DFT results

Al(N(CH3)2)Br adsorbed on Al-terminated γ-TiAl(110) was studied in rev-vdW-DF2, where its q_Bader(ads) equals -0.70 e, its ΔΦ_ads at an area of 1.37 nm² per adsorbate equals -0.07 eV and its highest adsorbate normal-mode frequency (harmonic approximation) equals 2986 cm-1. Within RPBE, manganese impurity at the CSL Σ3 (112)[1-10] symmetric tilt boundary in face-centred cubic rhodium (0.71 nm² per solute atom) (remark: only its sign in r2SCAN was checked against measurements) is found to have a Rice-Wang change in work of separation per solute atom, solute at its most stable site on either fracture surface (negative if embrittling) of -0.11 eV. A defect pair of an Al vacancy and a substitutional N impurity at the O site in α-Al2O3 (charge -1, spin 1/2, about C1 symmetry, nucleus: O with 4 Al at 1.87 to 1.97 Å, 2.78 Å from the atom with the most spin) was studied in PBEsol on HSE06 geometries, where its a_iso(¹⁷O) equals -7.36 MHz, its ¹⁷O dipolar hyperfine coupling T (A∥ = a_iso + 2T) equals -3.68 MHz, its C_Q(¹⁷O) equals 2.23 MHz and its site spin magnetisation (Voronoi-cell integration) equals 0.021 electrons. Ru on the Al site at the (112)[1-10] symmetric tilt grain boundary in θ-CuAl2 (on an Al site at a distance of 1.1 Å from the grain boundary plane, 1 solute atom per 0.83 nm² of boundary) was studied in DFT (r2SCAN) (remark: not checked against measurements; a lower, rearranged form isn't counted), where its solute binding energy relative to a substitutional site in bulk CuAl2, negative if bound equals -0.87 eV. A substitutional H impurity at the Sb site in AlSb (charge state -2, off-site H (interstitial–vacancy-like), free-carrier scattering neglected, defect concentration 1×10²⁰ cm⁻³) was studied in r2SCAN + T-matrix and Boltzmann transport (remark: this method missed its lab check on dopants that give free carriers; the defect's scattering is probably a little low; rough, as an atom is too loosely held to be harmonic), where its mean defect scattering rate of 0.5 THz phonons equals 6.1 ns⁻¹, its mean defect scattering rate of 1 THz phonons equals 200 ns⁻¹, its mean defect scattering rate of 1.5 THz phonons equals 100 ns⁻¹, its mean defect scattering rate of 2 THz phonons equals 97 ns⁻¹ and its mean defect scattering rate of 3 THz phonons equals 110 ns⁻¹. Within BEEF-vdW on rescaled rev-vdW-DF2 geometries, Ta substituting for one Ru atom 0.8 Å beneath the stepped Ru(10-15) surface (remark: the same calculation in rev-vdW-DF2 missed its lab check on pure metals) is found to have a substitution energy of Ta for Ru relative to bulk Ta and bulk Ru of -1.03 eV and an E_segr from a like site at 3.9 Å depth to this site (negative if exothermic) of -0.12 eV. a Si dangling bond (backed by three Si) with added F near the interface of nitrided SiO2 on Si(001) (1.4 Å into the Si from interface 1) was studied in hybrid DFT (HSE06) (remark: one site in one model; the site was built around H, so may be tight; a lower structure may be missing; not checked against measurements), where its binding energy (positive = bound) relative to interstitial F located 8.7 Å into the Si, with the Fermi level at the Si valence band maximum equals 2.48 eV, its E_b (relative to F_i at 8.7 Å depth in Si, E_F = E_V + E_g/2 of Si, positive if bound) equals 3.04 eV and its BE vs. interstitial F at depth 8.7 Å in Si (E_F at Si CB edge, positive = bound) equals 2.70 eV. the reaction cyclo[CH(SiH2)CHCHCHCH]* → cyclo[CH(SiH)CHCHCHCH]* + H* on Si-terminated hexagonal MoSi2(10-11) was studied in harmonic transition-state theory on rev-vdW-DF2 (remark: this method missed its lab check on barriers), where its log10 of the rate constant of the forward reaction in s⁻¹ at 200 °C equals 13.0, its log10 of the rate constant of the forward reaction in s⁻¹ at 300 °C equals 13.1, its log10 of the rate constant of the forward reaction in s⁻¹ at 400 °C equals 13.1 and its log10 of the reverse rate constant in s⁻¹ at 300 °C, per site at unit coverages equals 8.6. Within DFT (PBEsol), tetragonal ScCo2Si2 in #139 is found to have a unit-cell parameter a of 3.7281 Å and a c-axis length of 9.5288 Å. Within r2SCAN+rVV10, a free-standing (101) film of 4 cation layers cut from anatase (I41/amd) TiO2 (bare) (remark: not checked against measurements) is found to have a σ_surf along the 3.77 Å cell vector (tension-positive convention) of 2.22 N/m, a tension-positive surface stress at right angles to the cell's 3.77 Å side of 0.43 N/m and an unsigned shear surface stress along the cell's 3.77 Å side of 0.01 N/m. The reaction OH* + BuSH → SBu* + H2O (BuSH = butanethiol) on dimerized Si(100)-(2×1) slab bearing one OH per dimer along one side of the row and one H per dimer along the other (1.18 nm² supercell) was studied in r2SCAN+rVV10 (remark: not checked against measurements), where its E(adsorbed products) − E(separated reactants) equals -0.61 eV, its reaction energy including product desorption, relative to the separated reactants equals -0.10 eV, its overall reaction energy, separated reactants to separated products (annealed surface) equals -0.21 eV and its E_des of the gaseous product equals 0.51 eV. Within harmonic transition-state theory on r2SCAN+rVV10//rev-vdW-DF2, the H-elimination step cyclo[CH(SiH2)CHCHCHCH]* → cyclo[CH(SiH)CHCHCHCH]* + H* on a NiSi(111) slab with Ni/Si termination (remark: the same calculation in rev-vdW-DF2 missed its lab check on barriers; the surface itself rearranges; a lower path, on which other bonds change too, may exist) is found to have a log10 of the rate constant of the forward reaction in s⁻¹ at 200 °C of 10.2, a log10 of the rate constant of the forward reaction in s⁻¹ at 300 °C of 10.7, a log10 of the rate constant of the forward reaction in s⁻¹ at 400 °C of 11.0 and a log10 of the reverse rate constant in s⁻¹ at 300 °C, per site at unit coverages of 7.4.